DFT results

| formula | system | theory | remark | bond dissociation energy D_0 [eV] |
|---|---|---|---|---|
| gas-phase dissociation PH2(NEtMe) → PH(NEtMe) + H | - | ωB97M-V//ωB97X-D3(BJ) | not checked against measurements | 3.13 |
| the gas-phase dissociation BBr2I → BBrI + Br | - | B2GP-PLYP-D3(BJ)//ωB97X-D3(BJ) | not checked against measurements | 4.16 |
| vapor-phase Zn(NH₂) splitting into one zinc atom and NH₂ | - | PBE0-D3(BJ)//ωB97X-D3(BJ) | not checked against measurements | 1.05 |
| dissociation of gaseous La(NH₂)₂ into La(NH₂) and NH₂ | - | CCSD(T)//ωB97X-D3(BJ) | not checked against measurements | 3.73 |
| gas-phase dissociation InH3(OMe2) → InH3 + Me2O | - | PBE0-D3(BJ)//ωB97X-D3(BJ) | not checked against measurements | 0.53 |
| the gas-phase dissociation AcOMe → CH3OCO + CH3 | parent molecule: methyl acetate | CCSD(T)//ωB97X-D3(BJ) | not checked against measurements | 4.01 |
| the gas-phase dissociation Rh(PF3)3 → Rh(PF3)2 + PF3 | - | PBE0-D3(BJ)//ωB97X-D3(BJ) | not checked against measurements | 1.41 |
| dissociation of gaseous SbBr₂(NH₂) into SbBr₂ and NH₂ | - | ωB97M-V//ωB97X-D3(BJ) | not checked against measurements | 2.77 |
| gas-phase dissociation TiMeF2 → TiF2 + CH3 | - | PBE0-D3(BJ)//ωB97X-D3(BJ) | not checked against measurements | 2.72 |
| gas-phase dissociation AlH2(hmds) → AlH2 + hmds | hmds: bis(trimethylsilyl)amido | B2GP-PLYP-D3(BJ)//ωB97X-D3(BJ) | not checked against measurements | 4.86 |
| dissociation of gaseous RuH(CO)₃ into RuH(CO)₂ and CO | - | B2GP-PLYP-D3(BJ)//ωB97X-D3(BJ) | not checked against measurements | 1.70 |
| gas-phase dissociation Al(C5Me5)Me2 → Al(C5Me5)Me + CH3 | - | r2SCAN-D4//ωB97X-D3(BJ) | not checked against measurements | 3.00 |